DFT results

r²SCAN+rVV10 gives Br$_6$SnTh [No. 174] a heat of formation of -1.53 eV per atom.

HSE06+D3 predicts that ScZrO2Br2 [Pmm2] has a mean atomic volume of 19.8 A^3/atom.

r2SCAN predicts that the H$_\text{i}$ defect in B$_2$Rh$_6$Sn$_5$ [No. 189] has a single-atom hydrogen binding energy in the host of -0.56 eV, a ΔV on adding one H atom of 6.2 Å³ and a H-induced change in net cell magnetic moment (one atom added) of 0.00 μB.

VASP (PBEsol) predicts that Ge, doped with 10^19.92 cm⁻³ Ga, grown at 900 °C (remark: in holes, at the solubility limit) has a log10 of the doping limit in cm⁻³ of 20.96.

HSE06 gives Br$_6$SnZr [No. 149] a calculated band gap of 2.87 eV.

r²SCAN+rVV10 gives O$_6$PbSb$_2$ [No. 162] a heat of formation of -1.60 eV per atom.

r2SCAN predicts that CoS$_2$ [No. 58] has a volumetric mass density of 4.73 g/cc, a signed distance to the hull of all other phases (positive above) of -25 meV per atom, a cohesive energy of the solid of 4.00 eV per atom and an electronic density of states at the Fermi level N(E$_F$) of 0.33 per eV per atom. In experiments on CoS2 (cattierite, Pa-3), the density is 4.8213 g/cm³ (X-ray density).

r²SCAN+rVV10 gives an As$_2$CdO$_8$Th(100) slab [No. 119] a VBM depth below vacuum (semi-local functional) of 8.08 eV and a semilocal EA of 4.14 eV.

r2SCAN predicts that an AuBa$_2$Pd(001) slab [No. 11] has a surface energy γ of 0.45 J/m2.

r²SCAN ΔSCF with a full core hole predicts that the HO-Si-NH-Si(O)-NH$_2$ dimer structure at ε = −1% has an O 1s core-level shift of -0.20 eV, a N 1s core-level shift of 0.08 eV, a Si 2p binding energy shift of the left atom of 1.34 eV and a Si 2p binding energy shift of the right atom of 1.70 eV.

r2SCAN gives the (001) surface of LiBaPt [P4/nmm] a surface energy γ of 0.36 J/m2.

r²SCAN+rVV10 predicts that Cd2I3 [P-3m1] has a volumetric mass density of 5.54 g/cc, a signed distance to the hull of all other phases (positive above) of 23 meV per atom and a cohesive energy of the solid of 2.02 eV per atom.

r2SCAN predicts that Sm6PdCd2 [No. 189] (remark: 4f moments left out; the magnetic order is undecided) has a maximum atomic magnetic moment μ$_{max}$ of 0.13 μB, a saturation magnetisation μ_0M_s of 0.02 T, a magnitude of the spin polarisation P at the Fermi energy of 14 % and an energy by which FM order is favored over the best competing order of 30 meV per magnetic atom.

HSE06 gives CuHRb$_2$S$_2$ [No. 11] a calculated direct band gap of 2.75 eV.

r2SCAN predicts that a CsTe$_3$Zr$_2$(0001) slab [No. 187] has a surface energy γ of 0.32 J/m2.

Our DFT code (PBEsol) predicts that Si: silicon with 2 Si added, in charge state +2, structure 2aec1e has an E − E$_{start}$ of -0.66 eV.

r²SCAN+rVV10 predicts that Rb4MgHgF8 [Cmmm] has a signed distance to the hull of all other phases (positive above) of 2 meV per atom.

HSE06 gives Mg2IrH7 [R-3m] a calculated band gap of 5.09 eV.

r²SCAN+rVV10 predicts that BaLuInO4 [No. 62] has a volumetric mass density of 8.10 g/cc, a signed distance to the hull of all other phases (positive above) of 4 meV per atom and a cohesive energy of the solid of 5.92 eV per atom.

r2SCAN predicts that Zn2P2O7 [C2/c] has a volumetric mass density of 4.15 g/cc, a signed distance to the hull of all other phases (positive above) of 6 meV per atom and a cohesive energy of the solid of 4.87 eV per atom. As measured, Zn2P2O7 (C2/c) has a density of 4.13 g/cm³ (α, single crystal, X-ray density, X-ray diffraction).

Our DFT code (PBE) gives the zinc overlayer separated from the (110) surface of InP by 3 planes of MgS an electron Schottky barrier of 0.793 eV, a log₁₀(midgap DOS) of 12.16 per eV and cm² and a work of separation W$_{sep}$ of 0.748 J/m2.

r²SCAN+rVV10 gives β-ZrSi [Cmcm] a volumetric mass density of 5.66 g/cc, a signed distance to the hull of all other phases (positive above) of -105 meV per atom, a cohesive energy of the solid of 6.40 eV per atom and an electronic density of states at the Fermi level N(E$_F$) of 0.24 per eV per atom. When ZrSi (phase not stated) is measured, the density is 5.56 g/cm³ (X-ray).

r²SCAN+rVV10 predicts that the (100) surface of CrTiO5 [Cc] (no spin) has a surface energy γ of 0.58 J/m2.

r2SCAN gives AlB$_3$CdFe$_3$ [No. 63] a mean atomic volume of 10.6 A^3/atom.